DFT (r2SCAN) run on amorphous GaZnO_x (Ga/Zn = 5/1), Ga atom (with a share of the trapped electrons; neighbours O at 1.84, 1.89 and 2.04 Å; H at 2.20 Å; nearest metal Ga at 2.39 Å; 1.92 Å from the defect) at an O vacancy holding one H (charge -1; as H on metal; the missing O was bonded to 3 Ga; nearest metals Ga at 1.9 Å, Ga at 2.0 Å, Ga at 2.5 Å, Ga at 2.9 Å and Zn at 3.0 Å) (remark: not checked against measurements; a learned potential made the glass; metals trap two of the electrons; includes a lasting rearrangement of the glass; without the cell's charged background, about 0.2 eV higher per unit of positive charge; with the core hole its sign may differ) finished: Ga 1s XPS binding energy shift (initial-state approximation) referenced to the mean of all Ga sites in the defect-free film = -0.47 eV, Ga 1s binding energy shift without final-state effects, relative to the same atom in the absence of the defect = -0.32 eV
DFT (r2SCAN) run on am-Ga2O3, Ga atom (bonded to 5 O; 3.22 Å from the defect) at interstitial H (charge -1; as H on metal; nearest metals Ga at 1.5 Å, Ga at 2.2 Å, Ga at 2.7 Å, Ga at 2.8 Å and Ga at 2.9 Å) (remark: not checked against measurements; a learned potential made the glass; usually not the lowest form at this charge; without the cell's charged background, about 0.2 eV higher per unit of positive charge; with the core hole its sign may differ) finished: Ga 1s XPS binding energy shift (initial-state approximation) referenced to the mean of all Ga sites in the defect-free film = -0.65 eV, Ga 1s binding energy shift without final-state effects, relative to the same atom in the absence of the defect = 0.04 eV